According to ωB97M-V//ωB97X-D3(BJ), the gas-phase dissociation BMe(NH2)⁺ → BMe + NH2⁺ (remark: not checked against measurements) has a D(0 K) of 9.67 eV. According to ωB97M-V//ωB97X-D3(BJ), gaseous SiCl3(OtBu) (name: (tert-butoxy)trichlorosilane) has an O 2p weight in the hole orbital created by vertical ionization of 45 %, a C 2p weight in the hole orbital created by vertical ionization of 29 %, a Cl 3p weight in the hole orbital created by vertical ionization of 17 %, a H 1s weight in the hole orbital created by vertical ionization of 5 % and a r_rms of the orbital vacated on vertical ionisation of 2.0 Å. At the PBE0-D3(BJ) level, the gas-phase reaction [TiBr4]2 → 2 TiBr4 (remark: not checked against measurements; the dimer is a loose pair) shows a ΔH_diss at 298 K of 17.0 kJ/mol and an entropy of reaction at 298 K and 1 bar of 154 J/(mol K). According to optB88-vdW//r²SCAN+rVV10, the reaction Mo(C6H6)2 → C12H11Mo* + H* (by C-H scission) at a full inhibitor layer of aniline (bound by aniline → C6H6N* + ½ H2; 2.0 per nm²) on pristine W(110) (surface cell area 1.48 nm²) (remark: not checked against measurements; a spectator ligand has slipped on or left its metal; a structure isn't fully relaxed; other bonds change too) has an energy of the adsorbed products relative to the separated reactants of 0.32 eV. According to HSE06 hybrid DFT, Al-site K in aluminum nitride (charge state -2) has a K-N bond length (3 nearest N atoms) of 2.32 Å, a force constant k of the K–N stretch (3 nearest N atoms) of 7.4 eV/Å², a K–N distance (4th nearest N atom) of 2.38 Å and a spring constant along the line from potassium to the 4th closest nitrogen atom of 6.3 eV/Å². According to optB86b-vdW, a parallel bilayer of SnSe2 in AbC AbC stacking (sites lettered from the bottom, anions in capitals) (remark: not checked against measurements; sensitive to the choice of valence shells) has an interlayer separation measured between the facing planes of atoms of 2.906 Å. At the ωB97X-D3(BJ) level, gaseous ZrClBr2⁺ (singlet, cation of: dibromochlorozirconium) shows a zero-point energy of 0.089 eV. According to RPBE//rev-vdW-DF2, the reaction HI* → H* + I* on Co/Si-terminated CoSi(100) (remark: the saddle is mainly another motion than the bond's breaking) has an energy barrier for the surface reaction from the adsorbed initial state of 0.10 eV and a transition-state energy relative to the gas-phase reactant of -0.15 eV. According to HISS, an O vacancy near the interface of amorphous SiO2 on amorphous InGaZnO4 (model 2) (2.1 Å into the amorphous InGaZnO4 from interface 2) (remark: one site in one model; shallow levels aren't counted; a lower structure may be missing) has a stable charge state q for any EF in the a-InGaZnO4 gap of 2 e. At the r²SCAN on HSE06 geometries level, O-site F paired with Si-site Al in alpha-quartz silica in P3_221 (q = -1, S = 1/2, approximately C1 symmetry) (remark: this charge is never the stable one) shows a total aluminum spin population of 0.04 electrons, a total fluorine spin population of 0.14 electrons, a total oxygen spin population of 0.26 electrons and a total silicon spin population of 0.56 electrons. At the HSE06 at r²SCAN's lattice level, the H interstitial paired with O-site N in monoclinic zirconia in P2_1/c (charge +2, at a 3-fold site of O, C1 symmetry, local vibrational mode: the 3rd highest of 3, mainly a stretch of O-N) (remark: its lab check passed, but had no case like this) shows a ν_harm of 955 cm^-1. At the r2SCAN meta-GGA level, Cl at the (10-13)[1-210] symmetric tilt grain boundary in hcp Ru (substituting on the most compressed Ru site, one solute atom per 0.67 nm²) (remark: this method missed its lab check) shows an energy of the segregated solute minus that of the solute on a substitutional site in bulk Ru of -0.38 eV. According to rev-vdW-DF2, Al(CH3CH(CH2)CH3)(Me-amd) adsorbed on Al/Ni-terminated NiAl(110) (Me-amd: N,N'-dimethylacetamidinate) (remark: this method missed its lab check) has an energy of formation from Al(s), CH4(g), NH3(g) and H2(g) of 4.18 eV. According to r²SCAN + T-matrix and Boltzmann transport, Sb on P's site in zinc-blende GaP in F-43m (neutral, 1e20 defects/cm³) (remark: this method missed its lab check) has a κL at 200 K of 60.2 W/(m·K), a κL at 400 K of 32.4 W/(m·K) and a κL at 600 K of 22.8 W/(m·K). At the ωB97M-V//ωB97X-D3(BJ) level, the gas-phase ion-pair formation e⁻ + SnH3(iPr) → SnH2(iPr)⁺ + H⁻ + e⁻ (remark: not checked against measurements) shows a 0 K thermochemical threshold energy of 9.34 eV. According to HSE06-D3(BJ)//r²SCAN+rVV10, the reaction O-H* + Si2Cl6 → O-Si(SiCl3)Cl2* + HCl (first ligand exchange; SiCl3 = trichlorosilyl) on hydroxylated HfO2 (monoclinic) (001), 7.6 bridging OH/nm^2 (1.06 nm² supercell) (remark: r2SCAN+rVV10 missed its lab check on barriers; a higher saddle may lie on the way; a lower path may exist) has a transition-state energy relative to the adsorbed state of 1.95 eV, a transition state energy with respect to the isolated reactants of -0.51 eV, a reverse barrier from an intermediate of 1.81 eV and an Ea,overall incl. desorption (largest energy increase from any state to a later one) of 1.95 eV.